Calculated properties

## rubidium lithium zinc sulfide (RbLiZnS2) (I-4m2)
DD-r²SCANH with spin-orbit coupling results
minimum direct energy gap less the fundamental gap with the dielectric-dependent hybrid DD-r²SCANH: 0.00 eV

## lithium barium magnesium silicide (Li2BaMg2Si2) (R-3m)
phonons alone in PBEsol, at 300 K results
electron mean free path λ (300 K): 13.5 nm

## 2H-tungsten diselenide (P63/mmc)
rev-vdW-DF2 results
ΔEf: -0.55 eV atom⁻¹
experimental value: formation enthalpy = -185.3 kJ/mol (298 K)

## lithium silver arsenide (Li5AgAs2) (I-42d)
a calculation of effective masses (r²SCAN on HSE06's structure, without spin-orbit coupling) results
smallest principal effective mass of holes: 0.41 m0
largest principal effective mass of holes: 0.43 m0
vertical energy spacing from the valence band edge to the next band below: 0.07 eV
closest approach in energy of the next band to the lowest conduction band in the vicinity of the CBM: 0.00 eV
smallest energy separation to the next band among states near the valence band maximum: 0.01 eV
larger of mean me* and mean mh* at the r²SCAN level: 0.45 m0

## thallium lead molybdenum oxide (Tl2PbMo2O8) (R-3m)
r²SCAN, averaged at 300 K results
mean hole effective mass mh*: 2.23 m0

## SrZnCl4 (I41/a)
rev-vdW-DF2 results
mass per unit volume: 3.24 g cm⁻³

## iridium germanide (IrGe) (Pnma)
PBEsol, Reuss's bound at 300 K results
bulk modulus in the Reuss approximation at room temperature calculated with the PBEsol functional: 180.1 GPa

## NbOBr3 (niobium(V) oxybromide) (C2)
a switching path (energies and Berry phases in r²SCAN+rVV10) results
ideal polarisation reversal field: 2.2 MV/cm

## H1 I1 Lu1 (R-3m)
r²SCAN+rVV10 results
magnetization M: 0.00 μB per atom

## calcium magnesium gallium nitride (Ca2MgGaN3) (Cm)
r2SCAN meta-GGA results
high-frequency dielectric constant: 5.66
lowest zone-centre optical mode frequency: 96 cm-1
highest zone-centre vibrational frequency including the LO shift: 749 cm-1
average frequency of the IR-active modes: 134 cm-1

## Ga1 Ge3 Si6 (I-4m2)
DFT (PBEsol) results
αK_T (PBEsol, 300 K): 0.74 MPa/K

## Ca3Al2N4 (P21/c)
r²SCAN with independent particles and HSE06's gap, where absorption reaches 1 per μm results
remark: by direct transitions alone, 0.29 eV above the indirect gap
E(α = 1 μm⁻¹): 3.72 eV

## Ca2Ni(CN2)N (P4/mbm)
r²SCAN+rVV10 results
magnetization M: 0.00 μB per atom

## CdB21N21 (P3)
r²SCAN+D4 results
magnetization M: 0.00 μB per atom

## C1 Ca1 I3 N1 S1 (P21/m)
r²SCAN+rVV10 results
lowest zone-centre optical mode frequency: -29 cm-1
highest zone-centre vibrational frequency including the LO shift: 2194 cm-1

## Ni3InN (Pm-3m)
r²SCAN, fully quasi-harmonic results
orientationally averaged coefficient of linear thermal expansion αL at room temperature from fully quasiharmonic r²SCAN calculations: 12.1 10⁻⁶/K

## InBF4 (P4/nmm)
r²SCAN+rVV10 results
magnetization M: 0.00 μB per atom

## GaGeTe (R-3m)
r²SCAN+rVV10 results
DOS effective mass of electrons mde: 0.10 m0
electron effective mass in the lightest direction: 0.07 m0
m*e along the heaviest axis: 0.31 m0
energy separation to the next conduction band at the CBM: 0.60 eV
valence-band DOS effective mass: 0.36 m0
smallest principal effective mass of holes: 0.09 m0

## SnGeF4 (P21)
DD-r²SCANH with spin-orbit coupling results
minimum direct energy gap less the fundamental gap with the dielectric-dependent hybrid DD-r²SCANH: 0.52 eV

## As1 Cs1 O8 S2 (P1)
r²SCAN+rVV10 results
atomic volume: 16.5 Å³ per atom

## intermetallic Th2Bi (I4/mcm)
r2SCAN meta-GGA results
magnetization M: 0.00 μB per atom

## BiTeI (P3m1)
r²SCAN+D4 results
atomic volume: 39.0 Å³ per atom

## LiSrSb (Pnma)
DD-RSH-CAM with spin-orbit coupling results
calculated energy by which the lowest direct gap exceeds the band gap with the DD-RSH-CAM functional: 0.00 eV

## Lu4ReTe2 (I4/mcm)
DFT (PBEsol) results
minimum directional plasma frequency: 0.96 eV
highest Drude plasma frequency along any direction: 3.77 eV
vF (rms): 3.62 10⁵ m/s
ρλ product: 34.7 10⁻¹⁶ Ω m²
ρ0λ along the optimal transport axis: 13.3 10⁻¹⁶ Ω m²
ρ0λ along the worst transport axis: 177.0 10⁻¹⁶ Ω m²

## AuI (gold monoiodide) (P42/ncm)
r²SCAN+D4 results
smallest energy separation to the next band among states near the valence band maximum: 0.00 eV
smallest principal effective mass of holes: 0.43 m0
largest principal effective mass of holes: 3.98 m0
vertical energy spacing from the valence band edge to the next band below: 0.00 eV
mean conduction-band effective mass parallel to the layers: 0.57 m0

## Ni2In-type strontium hydride
AMSET in r²SCAN with spin-orbit coupling results
μp at room temperature from AMSET: 605 cm2/V·s
AMSET-calculated p-type power factor maximized over carrier concentration at room temperature: 18.0 μW/(cm K²)
S (AMSET, p = 10¹⁹ cm⁻³, T = 300 K): 210 uV/K

## B2 K3 O6 Sm1 (Pnma)
r²SCAN, at 300 K with vibrations results
r2SCAN volume at room temperature including vibrational effects: 15.16 Å³ per atom

## rubidium palladium sulfide (Rb2PdS2) (Immm)
r²SCAN+rVV10 results
largest principal effective mass of holes: 15.49 m0
vertical energy spacing from the valence band edge to the next band below: 0.57 eV
closest approach in energy of the next band to the lowest conduction band in the vicinity of the CBM: 2.49 eV
smallest energy separation to the next band among states near the valence band maximum: 0.51 eV
larger of the average electron and hole effective masses: 1.50 m0

## intermetallic Ca3Rh4Sn4 (I-43m)
r2SCAN meta-GGA results
atomic volume: 23.1 Å³ per atom

## intermetallic Ti2Cu (I4/mmm)
r2SCAN meta-GGA results
ρph(300 K) along the best-conducting direction (r2SCAN): 25.90 μΩ-cm
resistivity anisotropy ρ_max/ρ_min (r2SCAN): 1.13
Ziman resistivity ρe-ph at T = 77 K (r²SCAN): 4.21 μΩ-cm
temperature coefficient of resistivity (TCR) due to electron-phonon scattering at room temperature, calculated with r2SCAN: 0.366 % per K
Drude momentum relaxation time at room temperature calculated with r²SCAN: 14.4 fs
r2SCAN plasma frequency: 3.55 eV

## W4Tc (I4/m)
DFT-LDA results
58.4 nm reflectivity calculated with time-dependent DFT: 44.2 %
30.4 nm reflectivity calculated with time-dependent DFT: 1.15 %
1/α at 58.4 nm (TDDFT): 5.3 nm
1/α at 30.4 nm (TDDFT): 12.6 nm

## magnesium cadmium chloride (MgCdCl4) (R-3m)
optB86b-vdW results
ΔEf: -1.68 eV atom⁻¹